Compound, Space group, Case, Functional, Computed Eg [eV]
Cr₂ZrS₄, C2/m, "(0 0 1)-oriented surface, 16.2 Å film", BEEF-vdW, 0.00
Ge₂Si₂C, Imm2, "(1 0 0)-oriented surface, 7.1 Å film", DFT-LDA, 0.00